Simulation summary

* PbMgTeO6 in P-31c: r2SCAN shifted to the HSE06 gap theoretical absorption onset relative to the band gap 0.23 eV, direct absorption edge (α = 10 μm⁻¹) 3.70 eV, direct absorption coefficient at 589 nm 1.9 per μm, maximum theoretical PV efficiency for a 0.5-micrometer-thick absorber (direct absorption only) 19.8 %
* TiS2I2 in C2/m: r2SCAN shifted to the HSE06 gap + SOC theoretical absorption onset relative to the band gap 0.14 eV, direct absorption edge (α = 10 μm⁻¹) 1.93 eV, direct absorption coefficient at 589 nm 9.2 per μm, maximum theoretical PV efficiency for a 0.5-micrometer-thick absorber (direct absorption only) 28.2 %
* Na3Sc3RhO8 in R-3m, No. 166: r2SCAN shifted to the HSE06 gap theoretical absorption onset relative to the band gap 0.15 eV, direct absorption edge (α = 10 μm⁻¹) 3.66 eV, direct absorption coefficient at 589 nm 4.3 per μm, maximum theoretical PV efficiency for a 0.5-micrometer-thick absorber (direct absorption only) 16.0 %
* CsRb3Cd2Pb2 in Pm, No. 6: r2SCAN shifted to the HSE06 gap theoretical absorption onset relative to the band gap 0.35 eV, direct absorption edge (α = 10 μm⁻¹) 1.43 eV, direct absorption coefficient at 589 nm 71 per μm, maximum theoretical PV efficiency for a 0.5-micrometer-thick absorber (direct absorption only) 8.2 %
* BaRh4S8 in C2/m, No. 12: r2SCAN shifted to the HSE06 gap theoretical absorption onset relative to the band gap 0.32 eV, direct absorption edge (α = 10 μm⁻¹) 2.13 eV, direct absorption coefficient at 589 nm 7.6 per μm, maximum theoretical PV efficiency for a 0.5-micrometer-thick absorber (direct absorption only) 19.0 %
* Cs2ReI2Br4 in I4/mmm, No. 139: r2SCAN+rVV10 shifted to the HSE06 gap theoretical absorption onset relative to the band gap 0.13 eV, direct absorption edge (α = 10 μm⁻¹) 2.83 eV, direct absorption coefficient at 589 nm 0.00 per μm, maximum theoretical PV efficiency for a 0.5-micrometer-thick absorber (direct absorption only) 6.8 %
* LaTiOSe2 in C2/m, No. 12: r2SCAN shifted to the HSE06 gap theoretical absorption onset relative to the band gap 0.48 eV, direct absorption edge (α = 10 μm⁻¹) 1.86 eV, direct absorption coefficient at 589 nm 12 per μm, maximum theoretical PV efficiency for a 0.5-micrometer-thick absorber (direct absorption only) 19.0 %
* Rb2CuAuF6 in I4/mmm: r2SCAN shifted to the HSE06 gap theoretical absorption onset relative to the band gap 0.07 eV, direct absorption edge (α = 10 μm⁻¹) 2.80 eV, direct absorption coefficient at 589 nm 0.00 per μm, maximum theoretical PV efficiency for a 0.5-micrometer-thick absorber (direct absorption only) 10.7 %